Calculated properties

| Crystal | Space group | Functional | Result | experiment |
|---|---|---|---|---|
| Si4Ta3Zr2 | P21/c, no. 14 | r2SCAN+rVV10 | density 9.42 g/cm³; energy above competing phases -67 meV/atom; cohesive energy 7.13 eV/atom; states at Fermi level 0.29 per eV per atom | - |
| Pr2Pt2Y | C2/m, no. 12 | r2SCAN meta-GGA | density 9.51 g/cm³; energy above competing phases 33 meV/atom; states at Fermi level 0.80 per eV per atom | - |
| HfO3Pb | I4/m, no. 87 | r2SCAN meta-GGA | density 8.46 g/cm³; energy above competing phases 89 meV/atom; cohesive energy 6.23 eV/atom | - |
| Ni5Sb2 | C2/m, no. 12 | r2SCAN meta-GGA | density 9.58 g/cm³; energy above competing phases 21 meV/atom; cohesive energy 4.18 eV/atom; states at Fermi level 0.73 per eV per atom | - |
| La2Pt2Pb | P4/mbm | r2SCAN meta-GGA | density 11.50 g/cm³; energy above competing phases -36 meV/atom; cohesive energy 5.55 eV/atom; states at Fermi level 0.46 per eV per atom | - |
| As2Ni4Sc | P42/mnm, no. 136 | r2SCAN meta-GGA | density 7.75 g/cm³; energy above competing phases -20 meV/atom; cohesive energy 4.66 eV/atom; states at Fermi level 0.62 per eV per atom | - |
| Br2O2U | Cmce, no. 64 | r2SCAN+rVV10 | density 5.22 g/cm³; energy above competing phases 119 meV/atom; cohesive energy 5.18 eV/atom | - |
| PbRu2Th2 | Cmmm, no. 65 | r2SCAN meta-GGA | density 12.10 g/cm³; energy above competing phases -86 meV/atom; cohesive energy 5.98 eV/atom; states at Fermi level 0.56 per eV per atom | - |
| HLi2Pd | P3m1, no. 156 | r2SCAN meta-GGA | density 4.35 g/cm³; energy above competing phases 99 meV/atom; cohesive energy 2.74 eV/atom; states at Fermi level 0.12 per eV per atom | - |
| ThCr2Ge2C | P4/mmm | DFT (PBE) | density 9.11 g/cm³; energy above competing phases -8 meV/atom; cohesive energy 5.35 eV/atom; states at Fermi level 0.59 per eV per atom | - |
| CaCu5-type SrCu5 | P6/mmm | r2SCAN meta-GGA | density 7.16 g/cm³; energy above competing phases 0 meV/atom; cohesive energy 3.59 eV/atom; states at Fermi level 0.47 per eV per atom | - |
| NaLiBa2V2O8 | P-3m1 | r2SCAN meta-GGA | density 4.21 g/cm³; energy above competing phases 103 meV/atom; cohesive energy 5.55 eV/atom | - |
| B2CsIr2 | I4/mmm, no. 139 | r2SCAN meta-GGA | density 8.65 g/cm³; energy above competing phases -93 meV/atom; cohesive energy 5.76 eV/atom; states at Fermi level 0.26 per eV per atom | - |
| Ge3Hf2Sb | Cmcm, no. 63 | r2SCAN meta-GGA | density 10.05 g/cm³; energy above competing phases -11 meV/atom; cohesive energy 5.00 eV/atom; states at Fermi level 0.21 per eV per atom | - |
| B2O6PoSr | R-3, no. 148 | r2SCAN+rVV10 | density 5.27 g/cm³; cohesive energy 5.80 eV/atom | - |
| L12 CoPt3 | - | r2SCAN meta-GGA | density 18.44 g/cm³; energy above competing phases -4 meV/atom; cohesive energy 5.58 eV/atom; states at Fermi level 0.79 per eV per atom | - |
| BBrN2Sr2 | R-3m, no. 166 | r2SCAN meta-GGA | density 3.74 g/cm³; energy above competing phases -43 meV/atom; cohesive energy 5.06 eV/atom | BBrN2Sr2 (trigonal): density 3.77 g/cm³ (X-ray density) |
| Cl4Rb3Tl | Im-3m, no. 229 | r2SCAN+rVV10 | density 4.35 g/cm³; energy above competing phases 1 meV/atom; cohesive energy 3.28 eV/atom | - |
| Cl2NbS2 | P-1, no. 2 | r2SCAN+rVV10 | density 3.44 g/cm³; energy above competing phases -50 meV/atom; cohesive energy 4.39 eV/atom | Cl2NbS2 (monoclinic, C2/m): density 3.45 g/cm³ (X-ray density) |
| KPb4Rh | P4/nbm, no. 125 | DFT (PBE) | density 8.25 g/cm³; cohesive energy 3.20 eV/atom; states at Fermi level 0.25 per eV per atom | - |
| Au2BaGe4Th3 | R-3m, no. 166 | r2SCAN meta-GGA | density 9.46 g/cm³; cohesive energy 5.08 eV/atom; states at Fermi level 0.30 per eV per atom | - |
| RePt2 | I4/mmm | DFT (PBE) | density 20.87 g/cm³; energy above competing phases -29 meV/atom; cohesive energy 6.44 eV/atom; states at Fermi level 0.89 per eV per atom | - |
| Cu5Ga | Pmmn, no. 59 | r2SCAN meta-GGA | density 9.04 g/cm³; energy above competing phases -4 meV/atom; cohesive energy 3.79 eV/atom; states at Fermi level 0.27 per eV per atom | - |
| LiBiO3 | C2/m | r2SCAN+rVV10 | density 6.96 g/cm³; energy above competing phases 37 meV/atom; cohesive energy 3.91 eV/atom | - |
| RbBaPt4 | F-43m | r2SCAN+rVV10 | density 13.56 g/cm³; energy above competing phases -5 meV/atom; cohesive energy 5.14 eV/atom; states at Fermi level 0.28 per eV per atom | - |
| Ni3ZnN | Pm-3m | r2SCAN meta-GGA | density 8.21 g/cm³; energy above competing phases -8 meV/atom; cohesive energy 4.22 eV/atom; states at Fermi level 0.48 per eV per atom | - |
| O6RhSbSr2 | P21/c, no. 14 | r2SCAN+rVV10 | density 6.60 g/cm³; cohesive energy 5.17 eV/atom | - |
| CO2 phase V | - | r2SCAN meta-GGA | density 3.22 g/cm³; energy above competing phases 412 meV/atom; cohesive energy 5.38 eV/atom | CO2 (cubic, Pa-3): density 1.56 g/cm³ (194 K) |
| HN3Th2 | P3m1, no. 156 | r2SCAN+rVV10 | density 9.93 g/cm³; energy above competing phases 4 meV/atom; cohesive energy 6.49 eV/atom | HN3Th2 (monoclinic): density 9.76 g/cm³ (powder, X-ray density) |
| BaBi2O6 | P-31m, no. 162 | r2SCAN meta-GGA | density 6.87 g/cm³; energy above competing phases -19 meV/atom; cohesive energy 4.12 eV/atom | - |
| AgTaO(SeO3)2 | Cmcm | r2SCAN+rVV10 | density 6.15 g/cm³; energy above competing phases -10 meV/atom; cohesive energy 4.85 eV/atom | - |
| Al4SrTb | R-3m, no. 166 | r2SCAN meta-GGA | density 4.54 g/cm³; energy above competing phases 18 meV/atom; states at Fermi level 0.41 per eV per atom | - |